First-principles data

Within r2SCAN+rVV10, a 5-layer stack of BN in Ab Ca Ac Ca Ac stacking (sites lettered from the bottom, anions in capitals) is found to have an in-plane lattice constant held at the single-layer value of 2.498 Å.